Simulation summary

| Formula | Space group | Method | Result |
|---|---|---|---|
| rhombohedral Hf₃Pt₄ | R3̄, no. 148 | r2SCAN | unscreened Drude plasma energy 2.78 eV; smallest principal Drude plasma energy ħω_p 2.47 eV; energy of the lowest-lying plasmon 15.39 eV; total solar absorptance of an opaque surface 44 %; T_vis of a 10 nm film 25 %; width of the hyperbolic frequency range 0.00 eV |
| Zr5Sn2Ge2 | Cmce | r2SCAN | unscreened Drude plasma energy 2.63 eV; smallest principal Drude plasma energy ħω_p 2.04 eV; energy of the lowest-lying plasmon 16.62 eV; total solar absorptance of an opaque surface 49 %; T_vis of a 10 nm film 29 %; width of the hyperbolic frequency range 0.00 eV |
| tetragonal Y₃Ru₂ | I4/mmm, no. 139 | r²SCAN+rVV10 | unscreened Drude plasma energy 4.34 eV; smallest principal Drude plasma energy ħω_p 4.08 eV; energy of the lowest-lying plasmon 11.77 eV; quasi-static Q_LSPR (−ε_1/ε_2) at 633 nm 0.12; total solar absorptance of an opaque surface 44 %; T_vis of a 10 nm film 31 % |
| Ca4YTe5 | I4/mmm | r²SCAN+rVV10 | unscreened Drude plasma energy 2.32 eV; smallest principal Drude plasma energy ħω_p 0.81 eV; energy of the lowest-lying plasmon 1.05 eV; threshold photon energy ħω_ib for interband absorption 2.83 eV; optical transparency window width ΔE above the plasmon 1.79 eV; total solar absorptance of an opaque surface 75 % |
| hexagonal Hf₄TlInC₂ | P6̄m2, no. 187 | r2SCAN | unscreened Drude plasma energy 4.15 eV; smallest principal Drude plasma energy ħω_p 1.86 eV; energy of the lowest-lying plasmon 14.85 eV; total solar absorptance of an opaque surface 47 %; T_vis of a 10 nm film 25 %; width of the hyperbolic frequency range 0.00 eV |
| orthorhombic YGa₂ | Imma, no. 74 | r2SCAN | unscreened Drude plasma energy 4.12 eV; smallest principal Drude plasma energy ħω_p 3.76 eV; energy of the lowest-lying plasmon 14.35 eV; total solar absorptance of an opaque surface 44 %; T_vis of a 10 nm film 20 %; width of the hyperbolic frequency range 0.00 eV |
| cubic Ba₂MgTaO₆ | Fm3̄m, no. 225 | r2SCAN | unscreened Drude plasma energy 1.80 eV; energy of the lowest-lying plasmon 1.24 eV; optical transparency window width ΔE above the plasmon 3.94 eV; total solar absorptance of an opaque surface 82 %; T_vis of a 10 nm film 97 %; mean ε2 over 800–2500 nm (interband only, no Drude term) 1.9 |
| tetragonal Sc₃ZrCu₂ | P4mm, no. 99 | r2SCAN | unscreened Drude plasma energy 2.87 eV; smallest principal Drude plasma energy ħω_p 2.02 eV; energy of the lowest-lying plasmon 13.52 eV; quasi-static Q_LSPR (−ε_1/ε_2) at 633 nm 0.21; total solar absorptance of an opaque surface 41 %; T_vis of a 10 nm film 28 % |
| Rh4Ir5 | I4/mmm | r2SCAN | unscreened Drude plasma energy 7.99 eV; quasi-static Q_LSPR (−ε_1/ε_2) at 633 nm 0.76; total solar absorptance of an opaque surface 18 %; T_vis of a 10 nm film 8 %; width of the hyperbolic frequency range 0.00 eV; mean ε2 over 800–2500 nm (interband only, no Drude term) 68 |
| triclinic Tm₄B₃C₄ | P1̄, no. 2 | r2SCAN | unscreened Drude plasma energy 3.40 eV; smallest principal Drude plasma energy ħω_p 1.94 eV; energy of the lowest-lying plasmon 18.46 eV; total solar absorptance of an opaque surface 61 %; T_vis of a 10 nm film 47 %; width of the hyperbolic frequency range 0.28 eV |
| orthorhombic Nb₆Rh₅Ir | Immm, no. 71 | r2SCAN | unscreened Drude plasma energy 7.07 eV; smallest principal Drude plasma energy ħω_p 6.44 eV; energy of the lowest-lying plasmon 9.89 eV; total solar absorptance of an opaque surface 34 %; T_vis of a 10 nm film 12 %; width of the hyperbolic frequency range 0.00 eV |
| tetragonal La₂Ir₄Ga₃Ge | P4̄m2, no. 115 | r2SCAN | unscreened Drude plasma energy 3.67 eV; smallest principal Drude plasma energy ħω_p 2.57 eV; energy of the lowest-lying plasmon 13.67 eV; quasi-static Q_LSPR (−ε_1/ε_2) at 633 nm 0.09; total solar absorptance of an opaque surface 43 %; T_vis of a 10 nm film 24 % |